First-principles data

Compound & Space group & Method & Remark & Result \\
\hline
C₁₂H₈N₄O₁₄Pr₂ & C2/c & r²SCAN+rVV10 & 4f levels left out & theoretical Eg (monolayer) 3.73 eV; theoretical minimum direct band gap of the monolayer 3.82 eV \\
C₄H₅CuN₂S₃ & P2₁/c & DFT-HSE06 & - & theoretical Eg (monolayer) 2.94 eV \\
RbTlHfSe₃ & P2₁/m & DFT-HSE06 & - & theoretical Eg (monolayer) 2.10 eV \\
ZnS₂O₆Cl₂ & P3̄ & DFT-HSE06 & - & theoretical Eg (monolayer) 6.20 eV \\
YTaS₄ & C2/c & r²SCAN+rVV10 & - & theoretical Eg (monolayer) 1.97 eV; theoretical minimum direct band gap of the monolayer 2.12 eV; theoretical energy gap of an isolated layer including spin–orbit effects 1.95 eV \\
PdBrCl & P2₁/c & DFT-HSE06 & - & theoretical Eg (monolayer) 2.63 eV \\
C6H4AgN5 & P-1 & DFT-HSE06 & - & theoretical Eg (monolayer) 4.23 eV \\
germanium monoselenide & Cmcm & DFT-HSE06 & - & theoretical Eg (monolayer) 1.28 eV \\
CrTeS & R3̄m & r²SCAN+rVV10 & - & theoretical Eg (monolayer) 0.00 eV \\
C₈H₆CdClN₃O₃S & P2₁ & DFT-HSE06 & - & theoretical Eg (monolayer) 4.83 eV \\
NaSeBr₄ & P1̄ & DFT-HSE06 & - & theoretical Eg (monolayer) 1.27 eV \\
AgAuBr2 & C2/m & DFT-HSE06 & - & theoretical Eg (monolayer) 2.93 eV \\